WVCN (P3m1); PBE (remark: doubtful: it includes the strain energy of another functional's geometry); formation energy: -0.57 eV per atom